{"compound": "ordered Hf1.5Ti0.5Ge", "space_group": "Fmm2, #42", "method": "HSE06", "lowest zone-centre optic mode frequency (negative when imaginary) [cm⁻¹]": 76.40}
{"compound": "Ti4AlC2S", "space_group": "P-6m2, #187", "method": "PBEsol", "lowest zone-centre optic mode frequency (negative when imaginary) [cm⁻¹]": 129.5, "phonon resistivity ρph perpendicular to c at T = 300 K [μΩ·cm]": 14.85, "c-axis ρe-ph at 300 K [μΩ·cm]": 31.57, "electron-phonon coupling parameter": 0.137, "mean free path le of conduction electrons at 300 K [nm]": 14.58}
{"compound": "Sc2Pd2LiAu", "space_group": "Amm2, #38", "method": "PBEsol", "lowest zone-centre optic mode frequency (negative when imaginary) [cm⁻¹]": 17.24}
{"compound": "Ga3Al3Sb4As2", "space_group": "P3m1, #156", "method": "r2SCAN", "lowest zone-centre optic mode frequency (negative when imaginary) [cm⁻¹]": 32.98, "lattice thermal conductivity (κxx + κyy + κzz)/3 at 300 K [W/mK]": 26.84, "κph(300 K) perpendicular to the c axis [W/mK]": 30.80, "average lattice thermal conductivity of the isotopically pure crystal at 300 K [W/mK]": 27.34}
{"compound": "SnGeSi4", "space_group": "P3m1", "system": "-1.6% uniaxial strain along [0001]", "method": "r2SCAN", "lowest zone-centre optic mode frequency (negative when imaginary) [cm⁻¹]": 41.91}
{"compound": "GaAl5P5As", "space_group": "Cm", "system": "at 2 GPa", "method": "r2SCAN", "lowest zone-centre optic mode frequency (negative when imaginary) [cm⁻¹]": 86.77, "mean high-frequency relative permittivity": 7.775, "orientationally averaged refractive index in the long-wavelength limit": 2.788}
{"compound": "Hf2PdIr", "space_group": "Fm-3m, #225", "method": "PBEsol", "lowest zone-centre optic mode frequency (negative when imaginary) [cm⁻¹]": 68.45}
{"compound": "CaIr2SiPb", "space_group": "I4mm, #107", "system": "in the unit cell of CaIr2SiGe", "method": "HSE06", "lowest zone-centre optic mode frequency (negative when imaginary) [cm⁻¹]": 106.9}
{"compound": "CsLiTe", "space_group": "P-6m2", "method": "MACE-MPA-0 (machine-learned potential)", "lowest zone-centre optic mode frequency (negative when imaginary) [cm⁻¹]": 56.15}
{"compound": "ordered PbSi0.25Ge0.75", "space_group": "P3m1, #156", "system": "(10-10)-plane biaxial strain: -2.25%, cell clamped out of plane", "method": "r2SCAN", "lowest zone-centre optic mode frequency (negative when imaginary) [cm⁻¹]": 21.27}
{"compound": "BaMgS2O8", "space_group": "R-3, #148", "system": "biaxially strained by +2.4% in the (10-10) plane", "method": "PBEsol", "lowest zone-centre optic mode frequency (negative when imaginary) [cm⁻¹]": 74.88, "mean high-frequency relative permittivity": 2.759, "orientationally averaged refractive index in the long-wavelength limit": 1.661}
{"compound": "AgScSe2", "space_group": "I-42d", "method": "r2SCAN", "lowest zone-centre optic mode frequency (negative when imaginary) [cm⁻¹]": 22.98}
{"compound": "ordered Cs2AuSb0.5As0.5", "space_group": "Amm2, #38", "method": "r2SCAN", "lowest zone-centre optic mode frequency (negative when imaginary) [cm⁻¹]": 28.03, "mean high-frequency relative permittivity": 6.348, "orientationally averaged refractive index in the long-wavelength limit": 2.520}
{"compound": "PdSbSe", "space_group": "Pmn21", "method": "PBEsol", "lowest zone-centre optic mode frequency (negative when imaginary) [cm⁻¹]": 71.29, "electron-phonon coupling parameter": 0.446, "mean free path le of conduction electrons at 300 K [nm]": 6.208}
{"compound": "laitakarite (Bi4Se3)", "space_group": "R-3m, #166", "system": "-1.5% strain applied along the [1-100] axis", "method": "GFN1-xTB (tight binding)", "lowest zone-centre optic mode frequency (negative when imaginary) [cm⁻¹]": 24.64}
{"compound": "PtSiS", "space_group": "Pca21, #29", "method": "SevenNet-0+D3(BJ) (machine-learned potential)", "lowest zone-centre optic mode frequency (negative when imaginary) [cm⁻¹]": 70.68}